Calculated properties

32 nm of Si with 4×10²⁰ cm⁻³ P on 5×10¹⁷ cm⁻³ In, after 0.001 s at 1188 °C | r²SCAN solubility by mass action in a pair-diffusion simulation | active dopant at the surface 26.8 10¹⁹ cm⁻³
Si (top layer: 35 nm, P 4×10²⁰ cm⁻³, substrate: B 4×10¹⁸ cm⁻³, anneal: 0.001 s at 1220 °C) | r²SCAN solubility by mass action in a pair-diffusion simulation | active dopant at the surface 28.8 10¹⁹ cm⁻³